{"compound": "CdS", "space_group": "R3m", "method": "r2SCAN+rVV10", "electron density of states mass [m_e]": 0.16, "effective density of conduction states at 300 K [per cm³]": 1.6e+18, "distance to the next conduction band [eV]": 1.45, "hole mass [m_e]": 1.1, "hole density of states mass [m_e]": 2.0, "effective density of valence states at 300 K [per cm³]": 7.1e+19, "expt.": "CdS (wurtzite, zincblende): hole mass = 0.8 m_e (300 K)"}
{"compound": "rhombohedral Rb₃Y₃NbS₈", "space_group": "R3̄m, #166", "method": "r2SCAN+rVV10", "electron density of states mass [m_e]": 2.5, "effective density of conduction states at 300 K [per cm³]": 1e+20, "distance to the next conduction band of its spin [eV]": 0.01, "hole mass [m_e]": 5.6, "hole density of states mass [m_e]": 5.8, "effective density of valence states at 300 K [per cm³]": 3.5e+20}
{"compound": "monoclinic BiKrF₇", "space_group": "P2₁/c, #14", "method": "r2SCAN+rVV10", "electron density of states mass [m_e]": 3.6, "effective density of conduction states at 300 K [per cm³]": 1.7e+20, "distance to the next conduction band [eV]": 0.00, "hole mass [m_e]": 15, "hole density of states mass [m_e]": 15, "effective density of valence states at 300 K [per cm³]": 1.5e+21}
{"compound": "brannerite-type MgV₂O₆", "method": "r2SCAN meta-GGA", "electron density of states mass [m_e]": 11, "effective density of conduction states at 300 K [per cm³]": 9.3e+20, "distance to the next conduction band [eV]": 0.00, "hole mass [m_e]": 2.1, "hole density of states mass [m_e]": 6.9, "effective density of valence states at 300 K [per cm³]": 4.5e+20}
{"compound": "Na6IrO6", "space_group": "R-3", "method": "r2SCAN meta-GGA", "electron density of states mass [m_e]": 9.0, "effective density of conduction states at 300 K [per cm³]": 6.7e+20, "distance to the next conduction band of its spin [eV]": 0.06, "hole mass [m_e]": 7.2, "hole density of states mass [m_e]": 13, "effective density of valence states at 300 K [per cm³]": 1.1e+21}
{"compound": "orthorhombic Ca₄NH₅", "space_group": "Immm, #71", "method": "r2SCAN meta-GGA", "electron density of states mass [m_e]": 1.1, "effective density of conduction states at 300 K [per cm³]": 2.8e+19, "distance to the next conduction band [eV]": 1.60, "hole mass [m_e]": 9.7, "hole density of states mass [m_e]": 27, "effective density of valence states at 300 K [per cm³]": 3.4e+21}
{"compound": "triclinic C₉H₁₄ClNO₄", "space_group": "P1̄, #2", "method": "r2SCAN+rVV10", "electron density of states mass [m_e]": 7.0, "effective density of conduction states at 300 K [per cm³]": 4.6e+20, "distance to the next conduction band [eV]": 0.08, "hole mass [m_e]": 9.6, "hole density of states mass [m_e]": 8.5, "effective density of valence states at 300 K [per cm³]": 6.2e+20}
{"compound": "Nb-1212 (Sr₂GdCu₂NbO₈)", "space_group": "I4/mcm, #140", "method": "r2SCAN meta-GGA", "electron density of states mass [m_e]": 1.7, "effective density of conduction states at 300 K [per cm³]": 5.8e+19, "distance to the next conduction band of its spin [eV]": 0.02, "hole mass [m_e]": 0.65, "hole density of states mass [m_e]": 3.2, "effective density of valence states at 300 K [per cm³]": 1.5e+20}